Calculated properties

When Ti substituting for In in MgAg2InF7 [Imma] (1 in 4) is calculated with DFT-PBEsol (remark: doubtful), the cell spin magnetic moment is 0.222 μ_B and the largest local spin magnetic moment μ_spin is 0.159 μ_B.